First-principles data

| Crystal | Symmetry | Case | Theory | Remark | Result |
|---|---|---|---|---|---|
| WN | #221 | Si substituting for W | PBEsol on r2SCAN geometries | not checked against measurements | E_sol(Si), μ_Si = E_bulk(Si), μ_W = E_bulk(W) 2.15 eV |
| gaseous Si(SH)2⁻ | - | doublet, anion of: bis(sulfanyl)silicon | ωB97X-D3(BJ) | - | silicon–sulfur distance (centre to ligand) 2.256 Å; ∠S–Si–S 97 ° |
| gas-phase dissociative electron attachment e⁻ + n-C3F7OCH3 → n-C3F7⁻ + OCH3 | - | parent molecule: heptafluoropropyl methyl ether | ωB97M-V//ωB97X-D3(BJ) | not checked against measurements | thermochemical threshold at 0 K 2.21 eV |
| H/Si(110) surface, H-covered everywhere but the reaction site | - | reaction GaCl3(g) → GaCl2* + Cl* (dissociative adsorption) at two bonded surface atoms (bare Si and bare Si), 1.25 nm² cell | RPBE//r2SCAN+rVV10 | not checked against measurements | energy of reaction, from isolated reactants to product -1.83 eV |